Relaxed structures from a DFT study of these cases:
- tetrakis(dimethylamido)hafnium adsorbed on a full inhibitor layer of pinacolborane (bound by HBpin → BC6H12O2* + ½ H2; 2.7 per nm²) on bare W(110)
- the reaction Hf(NMe2)4 → C8H23HfN4* + H* (by C-H scission; Hf(NMe2)4 = tetrakis(dimethylamido)hafnium) at a full inhibitor layer of pinacolborane (bound by HBpin → BC6H12O2* + ½ H2; 2.7 per nm²) on bare W(110)
- the reaction Hf(NMe2)4 → Hf(NMe2)3* + NMe2* (Hf(NMe2)4 = tetrakis(dimethylamido)hafnium) at a full inhibitor layer of pinacolborane (bound by HBpin → BC6H12O2* + ½ H2; 2.7 per nm²) on bare W(110)
- the reaction [C6H12BO2]* + Hf(NMe2)4 → NMe2* + [C6H12BO2]Hf(NMe2)3* (Hf(NMe2)4 = tetrakis(dimethylamido)hafnium) at a full inhibitor layer of pinacolborane (bound by HBpin → BC6H12O2* + ½ H2; 2.7 per nm²) on bare W(110)
- tetrakis(dimethylamido)hafnium adsorbed on a full inhibitor layer of pinacolborane (bound by HBpin → BC6H12O2* + ½ H2; 2.7 per nm²), less one molecule per cell, on bare W(110)
- the reaction Hf(NMe2)4 → C8H23HfN4* + H* (by C-H scission; Hf(NMe2)4 = tetrakis(dimethylamido)hafnium) at a full inhibitor layer of pinacolborane (bound by HBpin → BC6H12O2* + ½ H2; 2.7 per nm²), less one molecule per cell, on bare W(110)

They can include metastable forms and reference structures, such as a clean host or a free molecule. Learned potentials proposed many of the starting structures, and made any amorphous part.

A slab (B4C32H72HfN4O8W84), relaxed in r2SCAN+rVV10 with the first 42 atoms held:
205
Lattice="12.9382 0 0 -5.9863 11.47 0 0 0 32.5" pbc="T T F"
W 3.862 0.273 6
W 11.586 0.819 6
W 6.373 1.365 6
W 1.159 1.912 6
W 8.883 2.458 6
W 3.669 3.004 6
W -1.545 3.55 6
W 6.179 4.096 6
W 0.965 4.643 6
W 8.69 5.189 6
W 3.476 5.735 6
W -1.738 6.281 6
W 5.986 6.827 6
W 0.772 7.374 6
W 8.497 7.92 6
W 3.283 8.466 6
W -1.931 9.012 6
W 5.793 9.558 6
W 0.579 10.104 6
W -4.635 10.651 6
W 3.09 11.197 6
W 0 0 8.235
W 7.724 0.546 8.235
W 2.51 1.092 8.235
W 10.235 1.639 8.235
W 5.021 2.185 8.235
W -0.193 2.731 8.235
W 7.531 3.277 8.235
W 2.317 3.823 8.235
W 10.042 4.37 8.235
W 4.828 4.916 8.235
W -0.386 5.462 8.235
W 7.338 6.008 8.235
W 2.124 6.554 8.235
W -3.09 7.101 8.235
W 4.635 7.647 8.235
W -0.579 8.193 8.235
W 7.145 8.739 8.235
W 1.931 9.285 8.235
W -3.283 9.832 8.235
W 4.441 10.378 8.235
W -0.772 10.924 8.235
W 6.387 1.357 10.446
W 0.543 10.107 10.438
W 3.857 0.281 10.494
W 11.58 0.806 10.475
W 1.168 1.926 10.476
W 8.889 2.466 10.475
W 3.666 3.01 10.484
W -1.545 3.538 10.461
W 6.175 4.087 10.489
W 0.962 4.657 10.463
W 8.693 5.189 10.479
W 3.475 5.739 10.492
W -1.73 6.27 10.463
W 5.987 6.807 10.47
W 0.769 7.385 10.47
W 8.489 7.934 10.456
W 3.292 8.468 10.481
W -1.94 9.005 10.491
W 5.788 9.557 10.484
W -4.627 10.666 10.468
W 3.085 11.189 10.473
W 0.011 0.001 12.63
W 7.724 0.564 12.607
W 10.252 1.599 12.634
W -0.176 2.709 12.606
W 7.531 3.27 12.634
W -0.352 5.468 12.575
W -3.103 7.071 12.646
W 7.163 8.747 12.559
W 1.897 9.31 12.62
W -0.753 10.935 12.618
W 2.518 1.086 12.666
W 4.979 2.217 12.72
W 2.289 3.852 12.684
W 10.082 4.314 12.699
W 4.857 4.926 12.665
W 7.339 6.008 12.662
W 2.14 6.608 12.663
W 4.639 7.603 12.68
W -0.587 8.176 12.709
W -3.293 9.868 12.716
W 4.468 10.402 12.716
B 9.352 5.922 14.519
B -2.47 8.176 14.462
B 2.996 8.703 14.462
O 4.445 9.027 14.512
B 3.905 2.849 14.644
O 2.875 3.879 14.75
H 7.883 3.237 14.875
O 10.252 4.834 14.859
H -1.02 10.953 14.889
O -3.321 9.161 15.039
O -1.249 8.157 15.179
H 0.349 3.305 15.296
H 0.506 10.115 15.35
H 9.588 2.27 15.439
O 8.349 5.938 15.495
H 6.466 7.599 15.521
H 6.515 4.151 15.556
H 6.817 9.981 15.584
H 1.013 5.595 15.746
C -0.478 10.425 15.697
H 3.211 0.175 15.842
H 1.335 1.919 15.784
C 7.475 3.703 15.791
O 2.602 8.546 15.792
H 5.487 11.126 15.786
H 3.139 11.164 15.848
H 4.908 6.885 15.93
C 4.922 9.034 15.939
O 4.123 2.428 15.963
H 11.189 2.561 16.117
C 1.058 2.941 16.051
C 2.253 3.871 16.081
C 5.892 10.174 16.135
C 10.13 2.793 16.23
C 9.919 4.292 16.183
C 5.591 7.702 16.167
C -1.259 9.226 16.195
C 8.436 4.746 16.334
H 2.643 5.998 16.26
C -2.783 9.535 16.348
C 1.832 5.287 16.405
H 7.326 2.876 16.49
H 4.758 4.964 16.454
H -0.368 11.177 16.483
C -3.109 10.976 16.633
C 3.553 9.193 16.67
C 3.13 10.652 16.815
H -4.19 11.089 16.751
C 3.445 3.307 16.904
H -1.039 4.724 16.858
H 0.558 2.941 17.021
C -2.061 4.98 17.14
H -2.155 6.063 17.074
H -3.311 7.585 17.123
H 9.792 2.409 17.199
H 5.923 7.609 17.204
H 0.464 8.441 17.168
H 6.133 10.255 17.2
H 2.111 10.68 17.203
C 4.435 4.382 17.316
C -3.488 8.633 17.349
H -4.563 8.803 17.282
H 1.48 5.353 17.44
C -0.573 8.663 17.426
H 3.782 11.191 17.507
H -2.628 11.279 17.564
C 8.041 5.139 17.743
H 5.31 3.899 17.751
H 6.989 5.428 17.755
H -1.048 7.747 17.774
H 2.341 1.715 17.889
H 3.634 7.416 17.903
C 3.507 8.491 18.015
H 12.012 1.112 18.087
C 3.02 2.526 18.132
H 4.005 5.058 18.06
H 8.63 5.982 18.099
H -2.238 4.663 18.171
H -0.587 9.396 18.239
H 8.182 4.299 18.43
H -3.159 8.845 18.369
H 2.542 8.679 18.49
H 3.902 2.111 18.623
H 6.884 2.171 18.638
H -0.807 2.748 18.736
H 4.291 8.869 18.676
H 2.521 3.196 18.839
H 8.212 1.037 18.941
C -0.783 1.69 19.012
H 0.228 1.46 19.387
C 7.459 1.66 19.426
H 5.002 10.811 19.532
H -2.431 6.479 19.701
H -0.291 5.156 19.904
H 6.754 0.998 19.955
N 11.136 1.396 19.994
N 8.085 2.598 20.328
H 6.578 4.093 20.262
C 11.161 0.005 20.392
H 9.067 5.872 20.53
C -2.785 5.963 20.607
N -2.172 4.664 20.758
C -0.726 4.759 20.836
H 6.142 11.191 20.835
Hf 10.004 2.786 20.964
C 7.116 3.456 20.982
H -0.274 3.774 21.01
H 4.396 11.264 21.131
H 6.364 2.874 21.535
H -2.557 6.616 21.462
H 7.607 4.119 21.706
H -0.403 5.417 21.657
H 8.424 0.88 22.698
N 9.947 2.304 22.947
C 9.067 1.288 23.483
H -1.514 3.664 23.562
H 9.627 0.452 23.929
C 10.767 2.897 23.981
H 8.411 1.693 24.27
H 11.401 2.147 24.48
H 10.157 3.375 24.763

A slab (B4C32H72HfN4O8W84), relaxed in r2SCAN+rVV10 with the first 42 atoms held:
205
Lattice="12.9382 0 0 -5.9863 11.47 0 0 0 32.5" pbc="T T F"
W 3.862 0.273 6
W 11.586 0.819 6
W 6.373 1.365 6
W 1.159 1.912 6
W 8.883 2.458 6
W 3.669 3.004 6
W -1.545 3.55 6
W 6.179 4.096 6
W 0.965 4.643 6
W 8.69 5.189 6
W 3.476 5.735 6
W -1.738 6.281 6
W 5.986 6.827 6
W 0.772 7.374 6
W 8.497 7.92 6
W 3.283 8.466 6
W -1.931 9.012 6
W 5.793 9.558 6
W 0.579 10.104 6
W -4.635 10.651 6
W 3.09 11.197 6
W 0 0 8.235
W 7.724 0.546 8.235
W 2.51 1.092 8.235
W 10.235 1.639 8.235
W 5.021 2.185 8.235
W -0.193 2.731 8.235
W 7.531 3.277 8.235
W 2.317 3.823 8.235
W 10.042 4.37 8.235
W 4.828 4.916 8.235
W -0.386 5.462 8.235
W 7.338 6.008 8.235
W 2.124 6.554 8.235
W -3.09 7.101 8.235
W 4.635 7.647 8.235
W -0.579 8.193 8.235
W 7.145 8.739 8.235
W 1.931 9.285 8.235
W -3.283 9.832 8.235
W 4.441 10.378 8.235
W -0.772 10.924 8.235
W 6.387 1.357 10.446
W 0.543 10.107 10.438
W 3.857 0.281 10.495
W 11.581 0.806 10.475
W 1.168 1.926 10.476
W 8.889 2.466 10.475
W 3.666 3.011 10.484
W -1.545 3.538 10.46
W 6.175 4.088 10.488
W 0.962 4.656 10.464
W 8.692 5.189 10.478
W 3.474 5.74 10.492
W -1.73 6.27 10.462
W 5.987 6.807 10.47
W 0.769 7.385 10.47
W 8.489 7.934 10.456
W 3.291 8.467 10.482
W -1.94 9.005 10.491
W 5.788 9.557 10.484
W -4.626 10.666 10.469
W 3.086 11.189 10.473
W 0.011 0 12.63
W 7.723 0.564 12.607
W 10.252 1.599 12.633
W -0.177 2.708 12.606
W 7.53 3.27 12.633
W -0.353 5.467 12.576
W -3.103 7.07 12.645
W 7.164 8.747 12.56
W 1.896 9.31 12.619
W -0.753 10.936 12.618
W 2.518 1.087 12.666
W 4.977 2.218 12.72
W 2.287 3.851 12.684
W 10.082 4.314 12.697
W 4.857 4.927 12.664
W 7.339 6.008 12.663
W 2.141 6.61 12.665
W 4.638 7.603 12.682
W -0.587 8.174 12.707
W -3.292 9.868 12.717
W 4.468 10.403 12.716
B 9.349 5.919 14.515
B -2.47 8.176 14.461
B 3.001 8.69 14.456
O 4.449 9.022 14.51
B 3.891 2.855 14.638
O 2.863 3.886 14.752
H 7.87 3.233 14.865
O 10.247 4.833 14.86
H -1.016 10.946 14.892
O -3.32 9.163 15.036
O -1.251 8.153 15.18
H 0.337 3.297 15.295
H 9.573 2.267 15.427
H 0.507 10.105 15.353
H 6.5 4.144 15.546
O 8.337 5.932 15.482
H 6.471 7.601 15.521
H 6.815 9.983 15.589
C -0.476 10.417 15.7
H 3.217 0.174 15.849
H 1.327 1.911 15.775
C 7.461 3.698 15.78
H 0.994 5.586 15.757
O 2.606 8.53 15.787
H 5.48 11.124 15.786
H 3.136 11.153 15.847
H 4.918 6.88 15.932
C 4.923 9.029 15.938
O 4.11 2.426 15.955
C 1.048 2.931 16.047
H 11.172 2.554 16.11
C 2.239 3.865 16.082
C 5.887 10.173 16.136
C 10.113 2.787 16.221
C 9.905 4.286 16.18
C 5.597 7.7 16.167
C -1.26 9.22 16.197
C 8.42 4.741 16.323
H 2.62 5.993 16.278
C -2.783 9.531 16.348
C 1.812 5.277 16.416
H 7.314 2.871 16.477
H 4.741 4.961 16.452
H -0.363 11.169 16.487
C -3.104 10.973 16.639
C 3.552 9.181 16.667
C 3.125 10.638 16.813
H -4.184 11.089 16.76
C 3.434 3.3 16.9
H -1.058 4.707 16.873
H 0.549 2.925 17.017
C -2.081 4.967 17.146
H -2.17 6.05 17.084
H -3.32 7.581 17.114
H 9.773 2.399 17.188
H 5.929 7.612 17.204
H 0.459 8.431 17.172
H 6.125 10.256 17.202
H 2.104 10.662 17.197
C 4.422 4.376 17.314
C -3.494 8.629 17.344
H -4.568 8.803 17.275
C -0.578 8.655 17.43
H 1.457 5.333 17.45
H 3.772 11.177 17.509
H -2.617 11.271 17.569
H 5.299 3.893 17.744
C 8.02 5.138 17.73
H 6.969 5.43 17.737
H -1.055 7.739 17.777
H 2.332 1.705 17.883
H 3.644 7.404 17.899
C 3.505 8.478 18.011
H 12.017 1.1 18.085
C 3.012 2.515 18.126
H 3.993 5.048 18.06
H 8.609 5.98 18.088
H -2.269 4.647 18.175
H -0.591 9.387 18.242
H 8.155 4.299 18.419
H -3.167 8.836 18.366
H 2.535 8.655 18.48
H 3.897 2.097 18.613
H 6.835 2.157 18.573
H -0.834 2.742 18.724
H 4.28 8.864 18.677
H 2.517 3.183 18.837
H 8.166 1.023 18.858
C -0.8 1.687 19.008
H 0.209 1.474 19.399
C 7.412 1.636 19.353
H 5.034 10.793 19.526
H -2.534 6.465 19.719
H 6.709 0.964 19.871
H -0.374 5.174 19.887
N 11.109 1.384 19.978
H 6.518 4.048 20.226
N 8.035 2.563 20.27
C 5.17 11.466 20.386
H 8.981 5.829 20.553
C -2.873 5.934 20.622
N -2.24 4.641 20.75
C -0.795 4.757 20.817
Hf 9.947 2.757 20.934
C 7.057 3.402 20.936
H 6.132 11.206 20.853
H -0.328 3.776 20.973
H 4.379 11.241 21.108
H 6.307 2.804 21.476
H -2.645 6.58 21.482
H -0.476 5.407 21.645
H 7.54 4.056 21.674
H 8.391 0.813 22.627
N 9.871 2.276 22.915
C 9.011 1.23 23.426
H -1.639 3.669 23.568
H 9.588 0.403 23.87
C 10.665 2.874 23.966
H 8.333 1.606 24.207
H 11.318 2.136 24.456
H 10.033 3.316 24.752

A slab (B4C32H72HfN4O8W84), relaxed in r2SCAN+rVV10 with the first 42 atoms held:
205
Lattice="12.9382 0 0 -5.9863 11.47 0 0 0 32.5" pbc="T T F"
W 3.862 0.273 6
W 11.586 0.819 6
W 6.373 1.365 6
W 1.159 1.912 6
W 8.883 2.458 6
W 3.669 3.004 6
W -1.545 3.55 6
W 6.179 4.096 6
W 0.965 4.643 6
W 8.69 5.189 6
W 3.476 5.735 6
W -1.738 6.281 6
W 5.986 6.827 6
W 0.772 7.374 6
W 8.497 7.92 6
W 3.283 8.466 6
W -1.931 9.012 6
W 5.793 9.558 6
W 0.579 10.104 6
W -4.635 10.651 6
W 3.09 11.197 6
W 0 0 8.235
W 7.724 0.546 8.235
W 2.51 1.092 8.235
W 10.235 1.639 8.235
W 5.021 2.185 8.235
W -0.193 2.731 8.235
W 7.531 3.277 8.235
W 2.317 3.823 8.235
W 10.042 4.37 8.235
W 4.828 4.916 8.235
W -0.386 5.462 8.235
W 7.338 6.008 8.235
W 2.124 6.554 8.235
W -3.09 7.101 8.235
W 4.635 7.647 8.235
W -0.579 8.193 8.235
W 7.145 8.739 8.235
W 1.931 9.285 8.235
W -3.283 9.832 8.235
W 4.441 10.378 8.235
W -0.772 10.924 8.235
W 6.388 1.356 10.447
W 0.542 10.105 10.436
W 3.855 0.282 10.496
W 11.579 0.809 10.475
W 1.167 1.925 10.476
W 8.889 2.469 10.481
W 3.663 3.01 10.48
W -1.547 3.539 10.465
W 6.177 4.086 10.489
W 0.963 4.655 10.467
W 8.693 5.19 10.479
W 3.476 5.738 10.491
W -1.728 6.269 10.464
W 5.989 6.808 10.466
W 0.769 7.382 10.471
W 8.49 7.936 10.456
W 3.29 8.467 10.48
W -1.939 9.004 10.49
W 5.786 9.558 10.483
W -4.628 10.665 10.467
W 3.085 11.187 10.474
W 7.722 0.542 12.618
W 10.257 1.608 12.635
W -0.172 2.709 12.609
W 7.538 3.282 12.644
W -0.348 5.465 12.579
W -3.102 7.07 12.647
W 7.159 8.751 12.557
W 1.891 9.311 12.617
W -0.77 10.903 12.61
W -5.978 11.468 12.632
W 2.514 1.074 12.663
W 4.96 2.216 12.744
W 2.306 3.849 12.683
W 10.075 4.315 12.711
W 4.857 4.938 12.656
W 7.335 6.007 12.655
W 2.138 6.604 12.67
W 4.635 7.609 12.677
W -0.587 8.165 12.713
W -3.299 9.859 12.721
W 4.465 10.407 12.711
H 6.686 1.922 13.711
B 9.372 5.956 14.54
B -2.468 8.173 14.466
B 2.987 8.666 14.45
O 4.434 9.014 14.505
B 3.916 2.8 14.688
O 2.87 3.815 14.765
H 7.851 3.347 14.938
O 10.255 4.855 14.877
H -1.029 10.953 14.869
O -3.319 9.159 15.042
O -1.247 8.157 15.186
H 0.338 3.272 15.305
H 0.504 10.122 15.324
H 9.537 2.32 15.475
O 8.392 6.009 15.536
H 6.468 7.585 15.497
H 6.52 4.28 15.639
H 6.805 9.964 15.583
H 1.012 5.561 15.712
C -0.478 10.433 15.676
H 3.194 0.174 15.812
H 1.314 1.888 15.816
O 2.599 8.497 15.783
H 5.47 11.101 15.791
C 7.471 3.806 15.863
H 4.917 6.855 15.9
C 4.914 9.004 15.928
H 3.126 11.122 15.861
O 4.126 2.407 16.017
H 11.155 2.568 16.127
C 1.041 2.915 16.068
C 2.242 3.839 16.088
C 5.593 7.676 16.144
C 5.878 10.149 16.134
C 9.932 4.332 16.21
H 2.639 5.968 16.229
C -1.253 9.237 16.19
C 10.104 2.829 16.258
C -2.777 9.543 16.347
C 8.462 4.825 16.383
C 1.824 5.263 16.383
H 4.721 4.962 16.5
H -0.363 11.192 16.456
H 7.313 2.986 16.572
C -3.104 10.986 16.622
C 3.547 9.144 16.663
C 3.113 10.598 16.821
H -4.182 11.095 16.763
C 3.426 3.289 16.936
H -1.007 4.716 16.865
H 0.536 2.931 17.035
C -2.019 5.006 17.148
H -2.083 6.089 17.066
H -3.278 7.6 17.145
H 9.768 2.451 17.23
H 5.927 7.58 17.18
H 0.471 8.445 17.151
H 6.12 10.222 17.2
H 2.091 10.61 17.203
H -4.552 8.799 17.281
C 4.403 4.373 17.358
H 1.465 5.351 17.413
C -3.474 8.647 17.357
C -0.557 8.693 17.425
H 3.756 11.132 17.527
H -2.599 11.305 17.535
H 5.285 3.896 17.789
C 8.093 5.229 17.796
H 7.044 5.53 17.82
H -1.041 7.795 17.808
H 2.316 1.695 17.914
H 3.642 7.356 17.877
H 11.972 1.072 18.046
C 3.507 8.429 18.002
H 3.962 5.04 18.103
C 2.979 2.518 18.163
H -2.198 4.71 18.186
H 8.698 6.06 18.153
H -0.538 9.449 18.215
H -3.152 8.88 18.375
H 8.055 1.039 18.466
H 8.223 4.379 18.471
H 2.541 8.606 18.479
H 3.852 2.118 18.684
H -0.982 2.701 18.719
H 4.289 8.806 18.665
H 6.32 1.666 18.813
H 2.455 3.192 18.847
C 7.379 1.648 19.048
C 12.06 1.645 18.98
H 0.141 1.49 19.368
H 5.142 10.672 19.457
N 11.054 1.251 19.948
H -2.616 6.338 19.946
N 7.881 2.428 20.023
H 6.465 4 20.076
H -0.459 5.063 20.075
C 5.219 11.333 20.331
C 6.907 3.244 20.736
H 8.885 5.645 20.707
Hf 9.806 2.577 20.841
N 10.602 4.444 20.848
C -2.97 5.744 20.802
H 6.196 11.142 20.799
H -0.423 3.576 21.038
C -0.893 4.563 20.955
H 4.443 11.033 21.04
H 6.098 2.62 21.136
H 7.381 3.758 21.58
H -2.757 6.325 21.712
H -0.601 5.144 21.842
H 8.293 0.441 22.131
N 9.527 2.023 22.775
C 8.721 0.851 23.053
H 9.305 0.053 23.535
H 7.879 1.09 23.721
H 10.653 3.499 23.742
C 10.054 2.618 23.981
H 10.691 1.915 24.538
H 9.249 2.932 24.663

A slab (B4C32H72HfN4O8W84), relaxed in r2SCAN+rVV10 with the first 42 atoms held:
205
Lattice="12.9382 0 0 -5.9863 11.47 0 0 0 32.5" pbc="T T F"
W 3.862 0.273 6
W 11.586 0.819 6
W 6.373 1.365 6
W 1.159 1.912 6
W 8.883 2.458 6
W 3.669 3.004 6
W -1.545 3.55 6
W 6.179 4.096 6
W 0.965 4.643 6
W 8.69 5.189 6
W 3.476 5.735 6
W -1.738 6.281 6
W 5.986 6.827 6
W 0.772 7.374 6
W 8.497 7.92 6
W 3.283 8.466 6
W -1.931 9.012 6
W 5.793 9.558 6
W 0.579 10.104 6
W -4.635 10.651 6
W 3.09 11.197 6
W 0 0 8.235
W 7.724 0.546 8.235
W 2.51 1.092 8.235
W 10.235 1.639 8.235
W 5.021 2.185 8.235
W -0.193 2.731 8.235
W 7.531 3.277 8.235
W 2.317 3.823 8.235
W 10.042 4.37 8.235
W 4.828 4.916 8.235
W -0.386 5.462 8.235
W 7.338 6.008 8.235
W 2.124 6.554 8.235
W -3.09 7.101 8.235
W 4.635 7.647 8.235
W -0.579 8.193 8.235
W 7.145 8.739 8.235
W 1.931 9.285 8.235
W -3.283 9.832 8.235
W 4.441 10.378 8.235
W -0.772 10.924 8.235
W 6.389 1.355 10.447
W 0.542 10.105 10.436
W 3.855 0.283 10.495
W 11.579 0.809 10.475
W 1.167 1.925 10.476
W 8.889 2.469 10.48
W 3.663 3.01 10.48
W -1.546 3.54 10.464
W 6.177 4.086 10.489
W 0.963 4.655 10.467
W 8.693 5.19 10.478
W 3.475 5.738 10.492
W -1.728 6.27 10.465
W 5.987 6.808 10.467
W 0.769 7.382 10.47
W 8.489 7.936 10.455
W 3.29 8.467 10.48
W -1.939 9.004 10.49
W 5.786 9.558 10.484
W -4.628 10.664 10.467
W 3.085 11.187 10.475
W 0.008 -0.001 12.632
W 7.722 0.543 12.617
W 10.258 1.609 12.635
W -0.171 2.709 12.609
W 7.54 3.282 12.642
W -0.349 5.465 12.579
W -3.104 7.073 12.649
W 7.157 8.751 12.557
W 1.897 9.307 12.62
W -0.769 10.906 12.61
W 2.514 1.075 12.663
W 4.963 2.217 12.743
W 2.305 3.845 12.684
W 10.075 4.315 12.71
W 4.858 4.938 12.657
W 7.335 6.006 12.654
W 2.138 6.604 12.667
W 4.633 7.609 12.681
W -0.586 8.166 12.714
W -3.301 9.86 12.719
W 4.467 10.408 12.711
H 6.691 1.924 13.711
B 9.373 5.96 14.545
B -2.468 8.178 14.466
B 2.988 8.718 14.466
O 4.442 9.02 14.517
B 3.932 2.817 14.686
O 2.886 3.832 14.763
O 10.262 4.857 14.865
H -1.029 10.96 14.864
H 7.848 3.358 14.955
O -3.316 9.159 15.051
O -1.24 8.164 15.175
H 0.36 3.283 15.31
H 0.511 10.137 15.317
H 9.56 2.329 15.443
H 6.419 7.53 15.535
O 8.41 6.011 15.557
H 6.843 9.901 15.584
H 6.537 4.282 15.696
H 1.036 5.579 15.703
C -0.473 10.442 15.669
H 3.199 0.176 15.823
H 1.339 1.904 15.824
O 2.592 8.577 15.799
H 5.55 11.088 15.783
H 3.213 11.19 15.835
C 7.493 3.807 15.894
H 4.835 6.871 15.941
C 4.919 9.014 15.941
O 4.15 2.43 16.014
H 11.174 2.557 16.114
C 1.064 2.93 16.074
C 2.263 3.857 16.089
C 5.924 10.124 16.134
C 10.124 2.824 16.237
C 9.958 4.328 16.2
H 2.66 5.987 16.233
C 5.546 7.663 16.177
C -1.241 9.241 16.183
C 8.493 4.824 16.399
C 1.843 5.282 16.381
C -2.764 9.543 16.351
H -0.363 11.201 16.45
H 4.748 4.978 16.502
H 7.352 2.982 16.599
C -3.094 10.984 16.632
C 3.556 9.21 16.671
H -0.969 4.709 16.818
C 3.169 10.68 16.802
H -4.172 11.089 16.778
C 3.449 3.309 16.935
H 0.56 2.948 17.042
C -1.975 4.993 17.125
H -2.043 6.077 17.057
H 0.496 8.465 17.135
H 9.772 2.44 17.2
H -3.247 7.597 17.153
H 5.868 7.566 17.217
H 6.17 10.197 17.2
H 2.143 10.735 17.169
H -4.527 8.787 17.302
C 4.422 4.395 17.362
H 1.477 5.371 17.409
C -3.447 8.643 17.368
C -0.535 8.693 17.411
H 3.821 11.2 17.509
H -2.586 11.302 17.545
H 5.299 3.922 17.807
C 8.152 5.223 17.821
H -1.006 7.783 17.781
H 2.348 1.706 17.909
H 7.104 5.524 17.868
H 3.571 7.442 17.92
C 3.492 8.524 18.024
H 11.897 0.971 18.057
H 3.972 5.068 18.095
C 3.007 2.531 18.161
H -2.134 4.684 18.162
H 8.764 6.053 18.169
H -0.531 9.438 18.211
H -3.118 8.878 18.383
H 8.297 4.37 18.489
H 2.542 8.759 18.507
H -0.99 2.634 18.637
H 8.244 1.071 18.693
H 3.883 2.134 18.678
H 4.3 8.874 18.671
H 2.48 3.2 18.848
C 12.096 1.593 18.94
H 6.521 1.734 19.038
H 0.219 1.467 19.204
C 7.584 1.714 19.256
H -0.254 5.105 19.727
H 5.22 10.648 19.678
H -2.401 6.375 19.832
N 11.225 1.254 20.05
N 8.108 2.53 20.19
H 6.666 4.082 20.211
C 5.44 11.359 20.487
H -0.083 3.658 20.738
C -0.565 4.639 20.676
C -2.651 5.812 20.743
N -2.01 4.513 20.762
H 9.2 5.709 20.776
H 6.479 11.184 20.803
Hf 10.076 2.676 20.919
C 7.144 3.368 20.893
H 6.359 2.752 21.35
H 4.787 11.119 21.329
H -0.167 5.257 21.492
H -2.34 6.424 21.602
H 7.638 3.929 21.692
H 8.634 0.65 22.381
N 9.875 2.271 22.897
C 9.069 1.125 23.268
H -1.908 3.799 23.736
H 9.656 0.362 23.801
H 8.233 1.414 23.922
C 10.432 2.942 24.049
H 11.078 2.273 24.637
H 9.644 3.306 24.726
